DFT results

niobium cluster (n = 5) on a bare TiN(100) substrate, no chemical reaction with the support / r2SCAN+rVV10 (remark: this method missed its lab check) / energy of the heaped or upright form less the flat-lying form 0.28 eV
Bi_4 cluster on the clean α-Al2O3(0001) surface, no chemical reaction with the support / HSE06+D3(BJ)//r2SCAN+rVV10 (remark: the same calculation in r2SCAN+rVV10 missed its lab check; the flat form isn't level) / energy of the heaped or upright form less the flat-lying form -0.33 eV
Pt_4 cluster supported on a MoS2 monolayer, no chemical reaction with the support / DFT (PBEsol) (remark: the same calculation in r2SCAN+rVV10 missed its lab check) / energy of the heaped or upright form less the flat-lying form -1.34 eV
a 6-atom Al cluster on α-cristobalite SiO2(101) with 4.9 F per nm², unreacted with the surface / HSE06+D3(BJ)//r2SCAN+rVV10 (remark: the same calculation in r2SCAN+rVV10 missed its lab check; rests on an intact structure that is metastable against reacting with the surface; the flat form isn't level) / energy of the heaped or upright form less the flat-lying form -0.80 eV